DFT-r2SCAN predicts that orthorhombic Cl4La3O4Sb (space group Pmm2, No. 25) (calculated at 300 K) has a frequency below which heat is carried in 100 nm grains (50%) of 73 cm-1 and a frequency below which heat is carried in 100 nm grains (90%) of 359 cm-1.
r²SCAN+rVV10 predicts that Sr5CaSe6 (space group C2/m) (at 300 K) has a frequency below which heat is carried in 100 nm grains (50%) of 76 cm-1 and a frequency below which heat is carried in 100 nm grains (90%) of 123 cm-1.
r²SCAN+rVV10 predicts that rhombohedral CrSe2 (space group R3m, No. 160) (calculated at 300 K) has a frequency below which heat is carried in 100 nm grains (50%) of 81 cm-1 and a frequency below which heat is carried in 100 nm grains (90%) of 125 cm-1.
DFT-r2SCAN gives Ba2Y2O5 (space group C2/m) (at 600 K) a frequency below which heat is carried in 100 nm grains (50%) of 64 cm-1 and a frequency below which heat is carried in 100 nm grains (90%) of 266 cm-1.